Computed values

formula & symmetry & system & method & remark & ⁹¹Zr isotropic hyperfine coupling constant [MHz] \\
\hline
monoclinic ZrO2 & P21/c & F on O's site next to interstitial F, charge -1, spin 1/2, on the O site with 3 Zr at a mean 2.09 Å, about C1 symmetry, nucleus: Zr with 7 O at 2.07 to 2.32 Å, 3.37 Å from the atom with the most spin & DD-PBE0 on HSE06 geometries & hardly checked against measurements for such a metal; much of the isotropic part may be the PAW potential's error; the isotropic part is numerically unsure by about 3 MHz; the orbital term is left out, and may be large; the isotropic part lacks core polarization & 15.7 \\